Simulation summary

formula & space group & case & functional & result \\
\hline
Hg6SSe2Te3 & P3m1 & - & PET-OMat-S (machine-learned potential) & lowest optical phonon at the zone centre (negative if imaginary) 14.10 cm⁻¹ \\
In5BN4P2 & P3m1 & +2% biaxial strain in the (0001) plane & SevenNet-0+D3(BJ) (machine-learned potential) & volume 16.9 Å³ per atom \\